Formula & Space group & System & Functional & Remark & Thermopower at 600 K for a doping level of 1e+18 cm⁻³ [uV/K] & Thermopower at 600 K for a doping level of 1e+19 cm⁻³ [uV/K] & Thermopower at 600 K for a doping level of 1e+20 cm⁻³ [uV/K] & Thermopower at 600 K for a doping level of 1e+21 cm⁻³ [uV/K] \\
\hline
Sc3IrO6 & R-3 & holes & HSE06 with spin–orbit coupling & The holes are so heavy that they may hop rather than move in bands, which the calculation assumes & 820 & 622 & 423 & 221 \\